First-principles data

[r2SCAN+rVV10] C9H11ClN4 (P-1): shear elastic modulus = 4.0 GPa, modulus of elasticity = 10.7 GPa, negative ratio of transverse to axial strain = 0.33, theoretical density = 1.44 g cm⁻³, K = 10.6 GPa, universal anisotropy = 2.8
[r2SCAN] TmAgSe2 (P212121): shear elastic modulus = 25.4 GPa, modulus of elasticity = 66.8 GPa, negative ratio of transverse to axial strain = 0.31, theoretical density = 7.48 g cm⁻³, K = 59.6 GPa, universal anisotropy = 0.12 [experimental value: density = 7.35 g/cm³ (orthorhombic, AgErSe2 type, X-ray density)]